Calculated properties

## CaNiPd6 in Fm-3m
r2SCAN results
net magnetic moment: 0.00 μB/atom

## monoclinic InZrSbO6 in P2_1, #4
r2SCAN+rVV10 results
formation energy: -2.43 eV/atom

## (211) tetragonal HfTe surface in I4_1md, #109
r2SCAN results
surface energy: 1.01 J/m2

## L10 MnGa
r2SCAN results
volume: 14.2 Å³/atom

## trigonal Fe2ScIrO6 in P-3m1, #164
r2SCAN results
largest atomic moment: 3.59 μB
magnetisation: 0.00 T
lead of parallel spins over the best other order: -256 meV per magnetic atom

## monoclinic Hf2Si3Bi2 in Pm, #6
r2SCAN+rVV10 results
computed band gap: 0.00 eV

## (01-12) rhombohedral CrMoF6 surface in R-3, #148
r2SCAN+U results
surface energy: 0.94 J/m2

## trigonal NaLi3Tl2Bi2 in P-3m1, #164
r2SCAN+rVV10 results
net magnetic moment: 0.00 μB/atom

## NaPbNdIrO6 in P21
r2SCAN results
volume: 13.3 Å³/atom

## LiF in Fm-3m
r2SCAN+rVV10 results
net magnetic moment: 0.00 μB/atom

## tetragonal YCuOSe in P4/nmm, #129
HSE06 results
computed band gap: 2.43 eV
experiment: optical gap 2.58 eV (polycrystal, bulk sample)

## monoclinic ScAlB2O6 in C2/c, #15
DD-RSH-CAM results
computed band gap: 8.49 eV

## triclinic Zr2GeO6 in P-1, #2
r2SCAN results
density: 5.99 g/cm³
energy above competing phases: 13 meV/atom
cohesive energy: 6.69 eV/atom

## monoclinic SrCaSc2O5 in P2_1, #4
r2SCAN results
density: 4.21 g/cm³
energy above competing phases: 66 meV/atom
cohesive energy: 6.39 eV/atom

## trigonal InAl2BS6 in P3_1, #144
a learned potential, on a structure that the potential relaxed and DFT didn't results
volume by a learned potential, on a structure that it relaxed and DFT didn't: 19.67 Å³ per atom
formation energy by a learned potential, on a structure that it relaxed and DFT didn't: -0.944 eV per atom
energy above rivals by a learned potential, on a structure that it relaxed and DFT didn't: 34 meV per atom

## ScAg3GaBi3 in Pmm2
r2SCAN+rVV10 results
formation energy: -0.09 eV/atom

## monoclinic Y2MgRuO6 in P2_1/m, #11
r2SCAN results
computed band gap: 0.41 eV

## NbNiC in Pmma
r2SCAN results
formation energy: -0.38 eV/atom

## Hf3FeCo2N in F-43m
r2SCAN results
bulk modulus: 173 GPa

## trigonal MoMn3Al2C2 in P3m1, #156
r2SCAN results
bulk modulus: 166 GPa

## BeAs2O6 in C2
r2SCAN+rVV10 results
density: 3.99 g/cm³
energy above competing phases: 1 meV/atom
cohesive energy: 4.69 eV/atom

## Co2NiPt in P4/mmm, double counting: fixed, bands: r2scan, kelvin: 600
r2SCAN+DMFT at 600 K with a fixed double counting, paramagnetic results
paramagnet's gap by DMFT: 0.0 eV

## Sc2NbO5 in P21, no spin
r2SCAN results
computed band gap: 0.85 eV

## orthorhombic SmScRu2Si2 in Pmn2_1, #31
r2SCAN results
remark: 4f moments left out
net magnetic moment: 0.00 μB/atom